Computed values

DFT (r2SCAN) gives an H atom (neighbours Ga at 1.67 Å (which has 3 O), Zn at 1.70 Å (3 O); nearest O at 2.62 and 2.72 Å) at an O vacancy holding one H (charge -1; as H on metal; the missing O was bonded to 2 Ga and 2 Zn; nearest metals Zn at 1.9 Å, Ga at 2.1 Å, Ga at 2.1 Å, Zn at 2.2 Å and Zn at 3.2 Å) in a-GaZnO (Ga:Zn = 1:1) (remark: such values missed their lab check, which had only other elements; a learned potential made the glass; metals trap two of the electrons, and in HSE06 such forms are almost never as stable as charge +1) a ²H quadrupole coupling constant C_Q of 0.065 MHz and a quadrupole asymmetry parameter η of 0.45.